Q: What does r2SCAN+rVV10 give for CsRbGeOSe2 (space group P-1)?
A: The energy offset between the first and second valence bands is 0.00 eV.

Q: What does r2SCAN+rVV10 give for orthorhombic AuLaCaSe₃ (space group Cmcm)?
A: The calculated direct gap E_g^dir is 1.51 eV and the bandgap calculated with spin–orbit coupling (SOC) is 1.47 eV.

Task: estimate the r2SCAN result for Nb3InB2 (space group P63/mmc).
Answer: N(E_F) 0.37 per eV per atom

Task: estimate the r2SCAN+rVV10 shifted to the HSE06 gap result for PbCeBr6 (space group R-3).
Answer: calculated absorption onset relative to the band gap 0.21 eV, direct absorption edge (α = 10 μm⁻¹) 2.33 eV, linear absorption coefficient (direct transitions, 589 nm) 0.042 per μm and theoretical maximum power conversion efficiency of a 0.5 μm thick solar cell from direct absorption 16.7 %

Task: estimate the r2SCAN result for Ag2GeSiS4 (space group Pmn21).
Answer: elastic stiffness C11 113 GPa, elastic stiffness C12 29.6 GPa, elastic stiffness C13 36.3 GPa, elastic stiffness C22 61.1 GPa, elastic stiffness C23 25.9 GPa and elastic stiffness C33 86.0 GPa

Q: What does r2SCAN give for tetragonal Bi₂GaAu₇ (space group P4̄m2)?
A: The N_5d(E_F) of Au in states/(eV·Au atom) is 0.090, the N_4s(E_F) of Ga in states/(eV·Ga atom) is 0.15, the N_4p(E_F) of Ga in states/(eV·Ga atom) is 0.33, the N_6s(E_F) of Bi in states/(eV·Bi atom) is 0.009 and the N_6p(E_F) of Bi in states/(eV·Bi atom) is 0.68.

Q: What does r2SCAN give for monoclinic KYN₄H₈ (space group C2/c)?
A: The number of electrons in occupied 3p states per K atom is 6.0, the band center ε_3p − E_VBM of occupied K states is -12.50 eV, the number of electrons in occupied 4d states per Y atom is 1.2, the band center ε_4d − E_VBM of occupied Y states is -2.17 eV, the number of electrons in occupied 2p states per N atom is 4.4 and the band center ε_2p − E_VBM of occupied N states is -2.62 eV.

Q: What does r2SCAN with spin–orbit coupling give for tetragonal RbH₂PO₄?
A: The energy separation of the spin-split valence bands is 12 meV and the conduction-band spin splitting is 0.00 meV.